Computed values

r2SCAN meta-GGA predicts that Ba2PdPt3Zn4 (P-4m2) has a field gradient Vzz (Ba) of 2.08 ×10²¹ V/m², a field gradient's asymmetry (Ba) of 0.96, a quadrupole coupling size (Ba) of 11.9 MHz, a highest NQR line (Ba) of 6.79 MHz, a field gradient Vzz (Pd) of 11.2 ×10²¹ V/m² and a field gradient's asymmetry (Pd) of 0.00.

r²SCAN+rVV10 gives orthorhombic KSrP (#62) an electrons per atom (filled shells, K 3p) of 6.0, a band centre from the valence band top (filled shells, K 3p) of -14.28 eV, an electrons per atom (filled shells, P 3p) of 4.9 and a band centre from the valence band top (filled shells, P 3p) of -0.50 eV.

HSE06 hybrid DFT gives LiClO4·3H2O (P63mc) a computed band gap of 7.8 eV.

r2SCAN meta-GGA gives Hf4CS5 (C2/m) a reflectance (450 nm) of 37 %, a reflectance (550 nm) of 41 %, a reflectance (633 nm) of 38 % and a reflectance (650 nm) of 37 %.

r²SCAN+U+rVV10 gives rhombohedral Rb3Co2Br8 (#166) a net moment of 0.4 μB per atom.

r2SCAN meta-GGA gives hexagonal HfPtAl (#189) an energy of formation of -1.1 eV per atom.

r2SCAN meta-GGA gives tetragonal Cu2AuGa (#119) a plasma frequency of 8.03 eV, a rms Fermi velocity of 10.6 ×10⁵ m/s, a resistivity times mean free path of 8.31 ×10⁻¹⁶ Ω m², a lowest plasma frequency of 7.84 eV, a highest plasma frequency of 8.12 eV and a resistivity times mean free path along best axis of 8.31 ×10⁻¹⁶ Ω m².

r²SCAN+rVV10 predicts that CsAgCdCl4 (P21/m) has a volume of 29 Å³ per atom.

r2SCAN meta-GGA predicts that orthorhombic BaPt3As (#63) has a mean Bader charge (Ba) of 1.32 e, a mean Bader charge (Pt) of -0.51 e and a mean Bader charge (As) of 0.19 e.

r2SCAN meta-GGA predicts that tetragonal Mg4HfPt5 (#123) has a plasma frequency of 5.93 eV, a rms Fermi velocity of 7.41 ×10⁵ m/s, a resistivity times mean free path of 11.1 ×10⁻¹⁶ Ω m², a lowest plasma frequency of 5.70 eV, a highest plasma frequency of 6.04 eV and a resistivity times mean free path along best axis of 10.1 ×10⁻¹⁶ Ω m².

r2SCAN meta-GGA predicts that tetragonal Ir2FeSi (#123) has a mean Bader basin volume (Ir) of 17.9 Å³, a mean Bader basin volume (Fe) of 10.6 Å³ and a mean Bader basin volume (Si) of 6.7 Å³.

HSE06 hybrid DFT predicts that monoclinic C5H6AgNO3 (#14) has a computed least direct gap of 4.87 eV and a computed band gap with spin-orbit coupling of 4.83 eV.

r²SCAN+rVV10 shifted to the HSE06 gap predicts that monoclinic C15H11NO2 (#4) has a refractive index at long wavelengths of 1.83, an electronic permittivity of 3.35, a refractive index at 589 nm of 1.91, a birefringence at long wavelengths of 0.132, a birefringence at 589 nm of 0.156 and a Abbe number of 11.

r2SCAN meta-GGA predicts that tetragonal TbDyCu2O2Se2 (#99) has a volume of 16 Å³ per atom.

r2SCAN meta-GGA predicts that monoclinic CaNiSi (#12) has a mean Bader charge (Ca) of 1.36 e, a mean Bader charge (Ni) of -0.83 e and a mean Bader charge (Si) of -0.54 e.

r2SCAN meta-GGA gives cubic Nb3Ni20B6 (#225) a mean Bader basin volume (Nb) of 12.3 Å³, a mean Bader basin volume (Ni) of 10.5 Å³ and a mean Bader basin volume (B) of 7.3 Å³.

r2SCAN meta-GGA predicts that tetragonal LiWPt6 (#123) has a states at the Fermi level per eV per atom of its element (W 5d) of 0.43 and a states at the Fermi level per eV per atom of its element (Pt 5d) of 0.56.

r2SCAN meta-GGA predicts that HfZrNbAu (P4mm) has a computed band gap of 0.0 eV.

r2SCAN meta-GGA predicts that Nb2MoIr (P4/mmm) has a states at Fermi level with spin-orbit coupling of 0.72 per eV per atom.

r2SCAN meta-GGA gives rhombohedral Sc8CAs3Te4 (#166) an energy of formation of -1.4 eV per atom.

r²SCAN shifted to the HSE06 gap gives monoclinic Cs2KLaF6 (#14) an onset of direct absorption at 1 per μm of 8.75 eV, a computed onset above band gap of 0.39 eV, an onset of direct absorption at 10 per μm of 9.31 eV, a direct absorption at 589 nm of 0.00 per μm and an efficiency of an ideal solar cell 0.5 μm thick by direct absorption of 0.0 %.

r²SCAN+U shifted to the HSE06 gap gives monoclinic CoAl2F9 (#12) a refractive index at long wavelengths of 1.43, an electronic permittivity of 2.05, a refractive index at 589 nm of 1.45, a birefringence at long wavelengths of 0.028, a birefringence at 589 nm of 0.033 and a Abbe number of 32.

r²SCAN+rVV10 predicts that orthorhombic La4GeTe3 (#65) has a band centre from the Fermi level (filled shells, Ge 4p) of -1.52 eV, an electrons per atom (filled shells, Te 5s) of 1.6, a band centre from the Fermi level (filled shells, Te 5s) of -11.99 eV, an electrons per atom (filled shells, Te 5p) of 4.4 and a band centre from the Fermi level (filled shells, Te 5p) of -3.73 eV.

r2SCAN meta-GGA predicts that Ta4Ni9Cu3 (Pmm2) has a colour CIELAB (L*) of 78, a colour CIELAB (a*) of 0.00, a colour CIELAB (b*) of -2 and a colour CIELAB (C*) of 2.

r²SCAN+rVV10 gives trigonal SrHgTc2O8 (#164) a distance to the next valence band of 1.88 eV.

r²SCAN+rVV10 predicts that monoclinic KTlHgS2 (#13) has a hole mass (at 16° from [10−1]) of 0.69 m_e, a hole mass (along b) of 0.74 m_e and a hole mass (at 22° from [101]) of 0.90 m_e.

r²SCAN+rVV10 predicts that triclinic KMnSe2 (#2) has a nearest neighbours (Mn–Se) of 2.40 Å and a nearest neighbours (K–Se) of 3.31 Å.

r²SCAN+U predicts that triclinic ZnNi2O4 (#1) has a mean Bader charge (Zn) of 1.36 e, a mean Bader charge (Ni) of 1.45 e and a mean Bader charge (O) of -1.07 e.

r2SCAN meta-GGA gives tetragonal TiNb14In (#123) a bulk modulus of 165 GPa.

r2SCAN meta-GGA gives Ca8Au2In (C2/m) a field gradient Vzz (In) of 1.37 ×10²¹ V/m², a field gradient's asymmetry (In) of 0.15, a quadrupole coupling size (In) of 25.5 MHz and a highest NQR line (In) of 4.25 MHz.

HSE06 hybrid DFT predicts that tetragonal BaLa2Mn2O7 (#139) has a sizes of the largest moments within atomic spheres (Mn) of 3.50 μB.

r2SCAN meta-GGA gives triclinic Ce2AuP2O (#2) a mean Bader basin volume (Ce) of 19.4 Å³, a mean Bader basin volume (Au) of 24.1 Å³, a mean Bader basin volume (P) of 23.3 Å³ and a mean Bader basin volume (O) of 13.4 Å³.